Calculated properties

[r²SCAN] barium molybdenum phosphide (BaMo2P2) in I4/mmm: density = 6.20 g/cm³, energy above competing phases = 20 meV/atom, cohesive energy = 4.79 eV/atom, states at Fermi level = 0.50 per eV per atom
[r²SCAN+rVV10] cesium palladium lead telluride (Cs3PdPb5Te) in P21/m: density = 6.78 g/cm³, energy above competing phases = 21 meV/atom, cohesive energy = 3.00 eV/atom, states at Fermi level = 0.20 per eV per atom
[r²SCAN+rVV10] calcium mercury oxide (CaHgO2) in R-3m: density = 6.68 g/cm³, energy above competing phases = -90 meV/atom, cohesive energy = 4.12 eV/atom
[r²SCAN] Ba2Au(PO4)2 in C2/m: density = 5.05 g/cm³, energy above competing phases = 38 meV/atom, cohesive energy = 5.38 eV/atom